Relaxed structures from a DFT study of Cu on Zn's site at the threading edge (a-type) dislocation in ZnO (P63mc)

They can include metastable forms and reference structures, such as a clean host or a free molecule. Learned potentials proposed many of the starting structures, and made any amorphous part.

The defect in the dipole's cell (CuO340Zn339, net moment 1 μB), relaxed in r2SCAN:
680
Lattice="27.3351 0 0 1.646 28.0585 -0.0001 0 0 10.4225" pbc="T T T"
Zn 19.772 11.299 0
Zn 22.879 11.29 -0.001
Zn 21.322 14.112 0.006
Zn 19.823 17.025 0.007
Zn 22.828 16.982 0.002
Zn 21.344 19.753 0.185
O 3.361 8.868 1.95
O 9.136 9.236 1.938
O 6.195 9.259 1.934
O 4.574 11.992 1.943
O 10.754 11.978 1.946
O 7.671 12.12 1.949
O 22.815 17.008 1.95
O 24.082 20.142 1.946
O 21.26 22.72 1.918
O 19.631 0.172 1.974
O 23.01 0.194 1.975
O 16.251 0.256 1.977
O 26.442 0.323 1.975
O 12.824 0.447 1.979
O 2.562 0.506 1.977
O 9.396 0.634 1.984
O 5.997 0.655 1.984
O 17.956 2.923 1.973
O 21.321 2.89 1.973
O 24.702 2.939 1.972
O 14.571 3.04 1.975
O 0.792 3.073 1.974
O 11.139 3.247 1.982
O 4.248 3.279 1.981
O 7.695 3.456 1.997
O 19.662 5.641 1.97
O 22.991 5.64 1.97
O 16.331 5.716 1.97
O 26.341 5.717 1.969
O 2.402 5.881 1.969
O 12.965 5.868 1.972
O 5.865 6.185 1.985
O 9.522 6.154 1.985
O 21.326 8.442 1.965
O 18.148 8.498 1.965
O 24.511 8.489 1.963
O 15.016 8.645 1.962
O 27.653 8.637 1.959
O 11.976 8.856 1.954
O 19.776 11.311 1.963
O 22.876 11.3 1.962
O 25.95 11.442 1.958
O 16.711 11.466 1.961
O 1.626 11.687 1.953
O 13.7 11.692 1.956
O 21.322 14.13 1.96
O 24.367 14.236 1.954
O 18.289 14.276 1.958
O 15.294 14.53 1.957
O 27.36 14.509 1.953
O 3.016 14.768 1.952
O 12.304 14.767 1.954
O 6.098 14.92 1.955
O 9.232 14.918 1.956
O 19.843 17.065 1.958
O 25.768 17.323 1.952
O 16.882 17.363 1.958
O 1.438 17.565 1.956
O 13.872 17.575 1.959
O 4.52 17.715 1.959
O 10.796 17.716 1.961
O 7.66 17.764 1.961
O 21.366 20.009 2.039
O 18.58 20.187 1.955
O 27.07 20.345 1.952
O 15.561 20.369 1.958
O 2.858 20.475 1.958
O 6.048 20.546 1.962
O 12.441 20.488 1.962
O 9.257 20.551 1.964
O 17.765 22.932 1.984
O 24.773 22.87 1.984
O 14.346 23.137 1.974
O 28.232 23.084 1.971
O 4.289 23.224 1.97
O 7.643 23.281 1.972
O 10.987 23.252 1.973
O 19.585 25.526 1.978
O 22.965 25.497 1.977
O 26.4 25.635 1.976
O 16.152 25.718 1.978
O 2.521 25.821 1.974
O 12.727 25.908 1.978
O 5.945 25.96 1.976
O 9.336 25.99 1.978
Zn 23.052 21.785 2.535
Zn 19.46 21.891 2.545
Zn 21.27 24.615 2.548
Zn 16.238 2.14 2.591
Zn 19.63 2.051 2.59
Zn 23.021 2.075 2.591
Zn 26.444 2.205 2.592
Zn 12.81 2.334 2.593
Zn 2.564 2.392 2.593
Zn 6.007 2.55 2.596
Zn 9.375 2.53 2.596
Zn 17.98 4.796 2.594
Zn 21.326 4.762 2.595
Zn 24.682 4.812 2.594
Zn 0.737 4.946 2.592
Zn 14.616 4.914 2.593
Zn 11.193 5.123 2.596
Zn 4.186 5.153 2.596
Zn 7.691 5.362 2.601
Zn 19.721 7.504 2.601
Zn 22.932 7.504 2.601
Zn 16.536 7.572 2.6
Zn 26.128 7.574 2.598
Zn 1.923 7.702 2.595
Zn 13.419 7.694 2.596
Zn 4.937 7.894 2.593
Zn 10.401 7.875 2.595
Zn 21.323 10.296 2.605
Zn 24.46 10.342 2.602
Zn 18.193 10.351 2.604
Zn 15.124 10.5 2.598
Zn 27.543 10.49 2.597
Zn 3.217 10.717 2.587
Zn 12.116 10.708 2.588
Zn 6.156 11.086 2.602
Zn 9.173 11.067 2.604
Zn 22.881 13.143 2.604
Zn 19.758 13.154 2.605
Zn 16.701 13.316 2.597
Zn 25.959 13.29 2.595
Zn 1.619 13.542 2.589
Zn 13.708 13.548 2.591
Zn 4.606 13.832 2.598
Zn 10.718 13.82 2.599
Zn 7.664 13.956 2.606
Zn 21.312 15.957 2.61
Zn 18.255 16.118 2.598
Zn 24.404 16.072 2.595
Zn 15.294 16.386 2.594
Zn 27.363 16.364 2.591
Zn 3.03 16.619 2.596
Zn 12.286 16.618 2.598
Zn 6.105 16.769 2.602
Zn 9.213 16.767 2.603
Zn 22.796 18.82 2.605
Zn 19.888 18.888 2.615
Zn 17.001 19.218 2.597
Zn 25.652 19.174 2.593
Zn 1.336 19.422 2.591
Zn 13.964 19.433 2.594
Zn 4.47 19.573 2.594
Zn 7.653 19.623 2.597
Zn 10.832 19.574 2.597
Zn 16.01 22.195 2.574
Zn 26.546 22.157 2.565
Zn 2.622 22.33 2.58
Zn 12.642 22.345 2.586
Zn 5.978 22.411 2.589
Zn 9.309 22.416 2.591
Zn 24.71 24.743 2.581
Zn 17.825 24.808 2.584
Zn 14.396 25.012 2.589
Zn 28.17 24.956 2.586
Zn 4.264 25.098 2.589
Zn 11.012 25.125 2.594
Zn 7.646 25.154 2.594
Zn 19.57 27.416 2.584
Zn 22.969 27.385 2.584
Zn 26.4 27.518 2.589
Zn 16.141 27.605 2.589
Zn 2.521 27.702 2.59
Zn 5.957 27.843 2.593
Zn 12.715 27.794 2.593
Zn 9.337 27.871 2.597
Zn 7.658 8.388 2.779
O 4.921 7.893 4.548
O 6.177 11.035 4.55
O 22.799 18.787 4.547
O 19.63 2.068 4.579
O 23.02 2.093 4.579
O 16.239 2.155 4.581
O 26.443 2.229 4.579
O 2.563 2.414 4.583
O 12.81 2.351 4.585
O 9.378 2.532 4.591
O 6.003 2.553 4.591
O 17.982 4.809 4.576
O 21.326 4.777 4.575
O 24.68 4.829 4.575
O 14.619 4.928 4.577
O 0.735 4.965 4.575
O 11.19 5.138 4.585
O 4.191 5.171 4.584
O 7.694 5.323 4.603
O 19.722 7.51 4.569
O 22.93 7.511 4.568
O 16.539 7.574 4.566
O 26.124 7.579 4.564
O 1.917 7.704 4.557
O 13.424 7.693 4.56
O 10.412 7.873 4.553
O 7.652 8.062 4.61
O 18.189 10.347 4.568
O 21.323 10.295 4.569
O 24.463 10.34 4.566
O 15.116 10.49 4.564
O 27.549 10.483 4.561
O 3.224 10.717 4.554
O 12.108 10.705 4.557
O 9.15 11.011 4.553
O 19.753 13.146 4.566
O 22.884 13.136 4.565
O 16.686 13.301 4.562
O 25.971 13.279 4.559
O 1.63 13.534 4.558
O 13.695 13.538 4.561
O 4.622 13.81 4.557
O 10.7 13.796 4.559
O 7.664 13.931 4.56
O 21.311 15.942 4.564
O 18.239 16.093 4.559
O 24.413 16.055 4.554
O 15.29 16.377 4.564
O 27.363 16.357 4.56
O 3.037 16.605 4.563
O 12.277 16.603 4.566
O 6.107 16.756 4.565
O 9.209 16.753 4.566
O 19.857 18.839 4.558
O 17.013 19.214 4.568
O 25.629 19.177 4.562
O 1.33 19.411 4.566
O 13.966 19.421 4.569
O 4.469 19.565 4.569
O 7.652 19.618 4.571
O 10.832 19.566 4.571
O 19.445 21.922 4.581
O 23.092 21.855 4.582
O 16.002 22.198 4.582
O 26.564 22.165 4.577
O 2.627 22.335 4.575
O 12.639 22.347 4.578
O 5.979 22.417 4.576
O 9.308 22.42 4.578
O 21.27 24.585 4.565
O 17.824 24.82 4.585
O 24.716 24.766 4.583
O 14.396 25.026 4.582
O 28.172 24.977 4.579
O 4.263 25.115 4.58
O 11.012 25.138 4.582
O 7.646 25.167 4.581
O 19.571 27.424 4.582
O 22.966 27.395 4.581
O 26.401 27.542 4.581
O 16.14 27.622 4.583
O 2.521 27.727 4.581
O 12.715 27.807 4.585
O 5.955 27.859 4.584
O 9.337 27.884 4.586
Zn 5.915 6.229 5.148
Zn 19.63 0.186 5.197
Zn 23.005 0.208 5.194
Zn 16.255 0.269 5.194
Zn 26.44 0.348 5.195
Zn 2.562 0.531 5.197
Zn 12.824 0.465 5.196
Zn 9.397 0.644 5.199
Zn 5.996 0.666 5.199
Zn 17.956 2.936 5.196
Zn 21.32 2.903 5.196
Zn 24.7 2.954 5.194
Zn 0.793 3.094 5.192
Zn 14.57 3.054 5.193
Zn 4.252 3.303 5.191
Zn 11.136 3.266 5.192
Zn 7.695 3.438 5.195
Zn 19.661 5.644 5.195
Zn 22.992 5.645 5.194
Zn 16.326 5.718 5.189
Zn 26.347 5.722 5.186
Zn 2.421 5.888 5.169
Zn 12.949 5.87 5.174
Zn 9.48 6.184 5.153
Zn 21.326 8.435 5.203
Zn 18.147 8.489 5.202
Zn 24.511 8.481 5.201
Zn 15.018 8.632 5.198
Zn 27.651 8.625 5.196
Zn 11.987 8.849 5.194
Zn 3.347 8.864 5.192
Zn 6.205 9.216 5.204
Zn 9.119 9.188 5.208
Zn 19.772 11.296 5.211
Zn 22.88 11.287 5.21
Zn 16.702 11.45 5.204
Zn 25.958 11.429 5.203
Zn 1.63 11.678 5.195
Zn 13.695 11.681 5.197
Zn 4.586 11.971 5.195
Zn 10.739 11.955 5.197
Zn 7.671 12.103 5.207
Zn 21.322 14.105 5.217
Zn 24.383 14.216 5.208
Zn 18.271 14.25 5.209
Zn 15.281 14.519 5.198
Zn 27.372 14.501 5.195
Zn 3.029 14.756 5.199
Zn 12.289 14.752 5.201
Zn 6.102 14.912 5.206
Zn 9.226 14.909 5.207
Zn 19.817 17.006 5.223
Zn 22.835 16.962 5.22
Zn 25.773 17.326 5.195
Zn 16.874 17.36 5.199
Zn 1.444 17.558 5.203
Zn 13.864 17.566 5.206
Zn 4.523 17.711 5.207
Zn 10.791 17.712 5.208
Zn 7.658 17.763 5.209
Zn 18.589 20.195 5.211
Zn 24.053 20.153 5.206
Zn 27.062 20.349 5.203
Zn 15.562 20.37 5.207
Zn 2.852 20.48 5.204
Zn 12.443 20.49 5.207
Zn 6.045 20.552 5.206
Zn 9.257 20.556 5.208
Zn 21.275 22.696 5.217
Zn 17.771 22.948 5.201
Zn 24.777 22.894 5.2
Zn 28.229 23.104 5.198
Zn 4.286 23.241 5.2
Zn 14.351 23.152 5.201
Zn 7.643 23.295 5.202
Zn 10.99 23.266 5.203
Zn 19.599 25.526 5.188
Zn 22.953 25.499 5.188
Zn 16.155 25.736 5.198
Zn 26.398 25.657 5.197
Zn 2.519 25.845 5.198
Zn 12.729 25.924 5.2
Zn 5.944 25.978 5.199
Zn 9.336 26.005 5.201
Zn 21.345 19.673 5.393
O 9.136 9.236 7.15
O 6.195 9.259 7.145
O 19.631 0.173 7.186
O 23.009 0.194 7.185
O 16.252 0.256 7.187
O 26.442 0.323 7.186
O 12.825 0.446 7.19
O 2.562 0.506 7.189
O 9.396 0.634 7.196
O 5.997 0.655 7.195
O 17.956 2.924 7.185
O 21.321 2.89 7.184
O 24.702 2.939 7.184
O 14.571 3.039 7.187
O 0.792 3.073 7.185
O 11.14 3.247 7.193
O 4.248 3.279 7.192
O 7.695 3.455 7.208
O 19.662 5.641 7.182
O 22.991 5.641 7.181
O 16.331 5.716 7.182
O 26.341 5.717 7.18
O 2.402 5.881 7.18
O 12.965 5.868 7.183
O 5.865 6.185 7.196
O 9.522 6.154 7.196
O 21.326 8.443 7.177
O 18.148 8.498 7.176
O 24.511 8.489 7.175
O 15.016 8.646 7.173
O 27.653 8.638 7.171
O 3.36 8.868 7.161
O 11.976 8.857 7.165
O 19.776 11.312 7.175
O 22.876 11.302 7.174
O 25.949 11.444 7.17
O 16.711 11.466 7.172
O 1.626 11.687 7.164
O 13.7 11.692 7.167
O 4.574 11.992 7.154
O 10.754 11.978 7.157
O 7.671 12.121 7.16
O 21.322 14.134 7.171
O 24.365 14.24 7.167
O 18.29 14.278 7.17
O 15.295 14.531 7.168
O 27.359 14.51 7.164
O 3.015 14.769 7.163
O 12.304 14.767 7.166
O 6.098 14.92 7.167
O 9.232 14.919 7.168
O 22.813 17.02 7.166
O 19.842 17.072 7.173
O 25.766 17.326 7.161
O 16.884 17.365 7.167
O 1.437 17.566 7.167
O 13.873 17.576 7.171
O 4.52 17.715 7.17
O 10.797 17.717 7.172
O 7.66 17.764 7.172
O 21.358 20.004 7.225
O 18.583 20.201 7.17
O 24.073 20.158 7.161
O 27.068 20.347 7.164
O 15.562 20.371 7.17
O 2.856 20.475 7.17
O 6.048 20.546 7.174
O 12.442 20.488 7.173
O 9.257 20.551 7.175
O 21.268 22.736 7.216
O 17.774 22.933 7.191
O 24.77 22.875 7.189
O 14.349 23.138 7.185
O 28.231 23.085 7.181
O 4.288 23.224 7.181
O 7.644 23.281 7.183
O 10.988 23.252 7.184
O 19.59 25.527 7.182
O 22.961 25.499 7.181
O 26.399 25.635 7.187
O 16.154 25.718 7.189
O 2.52 25.821 7.185
O 12.728 25.908 7.189
O 5.945 25.96 7.187
O 9.336 25.99 7.19
Zn 16.239 2.139 7.803
Zn 19.63 2.052 7.803
Zn 23.021 2.074 7.802
Zn 26.444 2.205 7.803
Zn 12.811 2.334 7.804
Zn 2.564 2.392 7.804
Zn 6.007 2.55 7.807
Zn 9.375 2.53 7.807
Zn 17.98 4.796 7.806
Zn 21.326 4.762 7.806
Zn 24.682 4.812 7.805
Zn 0.737 4.947 7.803
Zn 14.617 4.914 7.804
Zn 11.193 5.122 7.808
Zn 4.186 5.153 7.808
Zn 7.691 5.362 7.812
Zn 19.721 7.504 7.813
Zn 22.932 7.504 7.812
Zn 16.536 7.573 7.811
Zn 26.128 7.574 7.81
Zn 1.923 7.702 7.806
Zn 13.419 7.694 7.808
Zn 4.937 7.894 7.804
Zn 10.401 7.875 7.806
Zn 21.323 10.297 7.817
Zn 24.459 10.343 7.814
Zn 18.193 10.352 7.815
Zn 15.124 10.5 7.81
Zn 27.542 10.491 7.808
Zn 3.217 10.718 7.798
Zn 12.116 10.709 7.8
Zn 6.156 11.086 7.814
Zn 9.173 11.067 7.815
Zn 22.88 13.145 7.816
Zn 19.759 13.156 7.817
Zn 16.702 13.317 7.809
Zn 25.958 13.292 7.807
Zn 1.617 13.543 7.799
Zn 13.709 13.549 7.801
Zn 4.605 13.832 7.809
Zn 10.718 13.82 7.81
Zn 7.664 13.956 7.817
Zn 21.312 15.961 7.821
Zn 18.254 16.119 7.811
Zn 24.402 16.077 7.808
Zn 15.296 16.388 7.804
Zn 27.36 16.366 7.801
Zn 3.029 16.619 7.807
Zn 12.286 16.618 7.809
Zn 6.104 16.769 7.813
Zn 9.213 16.767 7.814
Zn 22.791 18.834 7.827
Zn 19.884 18.896 7.836
Zn 17.004 19.221 7.802
Zn 25.645 19.179 7.797
Zn 1.334 19.423 7.803
Zn 13.965 19.434 7.806
Zn 4.469 19.573 7.805
Zn 7.653 19.623 7.808
Zn 10.833 19.574 7.808
Zn 23.048 21.811 7.761
Zn 19.474 21.906 7.773
Zn 16.016 22.198 7.783
Zn 26.543 22.16 7.775
Zn 2.62 22.331 7.791
Zn 12.644 22.345 7.796
Zn 5.977 22.411 7.8
Zn 9.309 22.416 7.802
Zn 21.272 24.625 7.82
Zn 24.708 24.746 7.792
Zn 17.831 24.809 7.794
Zn 14.397 25.012 7.8
Zn 28.169 24.956 7.797
Zn 4.263 25.098 7.801
Zn 11.013 25.125 7.805
Zn 7.647 25.154 7.805
Zn 19.57 27.414 7.799
Zn 22.969 27.384 7.8
Zn 26.399 27.519 7.8
Zn 16.142 27.604 7.8
Zn 2.521 27.703 7.801
Zn 5.957 27.843 7.804
Zn 12.715 27.793 7.804
Zn 9.337 27.871 7.808
Zn 7.658 8.388 7.99
O 19.63 2.068 9.792
O 23.022 2.095 9.79
O 16.237 2.158 9.792
O 26.444 2.231 9.79
O 2.564 2.414 9.794
O 12.809 2.353 9.796
O 9.378 2.533 9.802
O 6.003 2.553 9.802
O 17.982 4.81 9.787
O 21.326 4.777 9.787
O 24.68 4.831 9.786
O 14.618 4.929 9.788
O 0.735 4.966 9.786
O 11.19 5.139 9.796
O 4.191 5.172 9.795
O 7.693 5.323 9.814
O 19.722 7.51 9.78
O 22.93 7.512 9.78
O 16.54 7.575 9.777
O 26.123 7.58 9.775
O 1.917 7.705 9.768
O 13.424 7.694 9.772
O 4.921 7.893 9.759
O 10.412 7.873 9.764
O 7.652 8.062 9.822
O 18.19 10.348 9.779
O 21.323 10.296 9.78
O 24.462 10.341 9.777
O 15.117 10.491 9.775
O 27.548 10.484 9.773
O 3.224 10.717 9.765
O 12.108 10.705 9.768
O 6.177 11.035 9.761
O 9.15 11.011 9.764
O 19.754 13.148 9.778
O 22.883 13.139 9.777
O 16.689 13.304 9.774
O 25.968 13.282 9.771
O 1.63 13.534 9.769
O 13.695 13.538 9.772
O 4.622 13.81 9.768
O 10.7 13.796 9.77
O 7.664 13.931 9.771
O 21.311 15.949 9.774
O 18.245 16.101 9.772
O 24.406 16.063 9.766
O 15.29 16.376 9.775
O 27.363 16.355 9.771
O 3.037 16.605 9.774
O 12.277 16.603 9.777
O 6.107 16.756 9.776
O 9.209 16.753 9.777
O 22.782 18.811 9.769
O 19.871 18.863 9.779
O 17.006 19.209 9.774
O 25.636 19.171 9.766
O 1.332 19.41 9.777
O 13.963 19.42 9.781
O 4.47 19.565 9.779
O 7.652 19.618 9.782
O 10.831 19.566 9.782
O 19.408 21.93 9.824
O 23.132 21.861 9.823
O 15.993 22.199 9.79
O 26.572 22.166 9.787
O 2.629 22.335 9.786
O 12.636 22.347 9.789
O 5.979 22.416 9.787
O 9.308 22.42 9.789
O 21.269 24.619 9.808
O 17.819 24.829 9.795
O 24.72 24.773 9.794
O 14.393 25.027 9.794
O 28.174 24.979 9.791
O 4.264 25.115 9.791
O 11.011 25.138 9.793
O 7.646 25.167 9.792
O 19.566 27.43 9.795
O 22.972 27.4 9.795
O 26.404 27.546 9.792
O 16.137 27.626 9.794
O 2.522 27.728 9.792
O 12.714 27.808 9.796
O 5.956 27.86 9.795
O 9.336 27.885 9.798
Zn 19.63 0.182 10.404
Zn 23.007 0.21 10.406
Zn 16.253 0.271 10.406
Zn 26.443 0.35 10.406
Zn 2.563 0.532 10.408
Zn 12.822 0.467 10.408
Zn 9.396 0.644 10.41
Zn 5.996 0.666 10.41
Zn 17.955 2.936 10.407
Zn 21.32 2.903 10.407
Zn 24.701 2.956 10.405
Zn 0.794 3.095 10.403
Zn 14.569 3.055 10.404
Zn 4.253 3.303 10.402
Zn 11.135 3.267 10.403
Zn 7.694 3.438 10.406
Zn 19.661 5.644 10.406
Zn 22.992 5.646 10.405
Zn 16.326 5.718 10.4
Zn 26.347 5.723 10.397
Zn 2.421 5.889 10.38
Zn 12.948 5.871 10.385
Zn 5.915 6.229 10.359
Zn 9.479 6.184 10.364
Zn 21.326 8.436 10.414
Zn 18.148 8.49 10.413
Zn 24.51 8.482 10.412
Zn 15.019 8.633 10.409
Zn 27.65 8.626 10.407
Zn 11.986 8.849 10.405
Zn 3.348 8.864 10.403
Zn 6.205 9.217 10.415
Zn 9.119 9.188 10.419
Zn 25.957 11.431 10.414
Zn 16.703 11.451 10.415
Zn 1.63 11.678 10.406
Zn 13.695 11.68 10.408
Zn 4.586 11.971 10.406
Zn 10.739 11.954 10.408
Zn 7.671 12.103 10.418
Zn 24.38 14.222 10.418
Zn 18.273 14.256 10.419
Zn 15.281 14.518 10.409
Zn 27.372 14.5 10.407
Zn 3.028 14.755 10.41
Zn 12.289 14.752 10.412
Zn 6.102 14.912 10.417
Zn 9.227 14.909 10.418
Zn 25.774 17.324 10.409
Zn 16.872 17.357 10.413
Zn 1.444 17.557 10.413
Zn 13.864 17.565 10.416
Zn 4.522 17.711 10.418
Zn 10.791 17.712 10.42
Zn 7.658 17.763 10.42
Zn 18.571 20.193 10.421
Zn 24.071 20.15 10.416
Zn 27.065 20.348 10.412
Zn 15.559 20.37 10.417
Zn 2.853 20.48 10.415
Zn 12.441 20.49 10.418
Zn 6.046 20.552 10.417
Zn 9.256 20.556 10.419
Cu 21.273 22.587 10.416
Zn 24.793 22.905 10.419
Zn 17.752 22.961 10.418
Zn 28.233 23.106 10.41
Zn 4.287 23.242 10.411
Zn 14.346 23.154 10.412
Zn 7.643 23.295 10.413
Zn 10.988 23.266 10.414
Zn 19.603 25.523 10.399
Zn 22.948 25.494 10.399
Zn 16.152 25.741 10.408
Zn 26.401 25.662 10.408
Zn 2.521 25.847 10.409
Zn 12.727 25.925 10.411
Zn 5.944 25.979 10.411
Zn 9.336 26.005 10.412
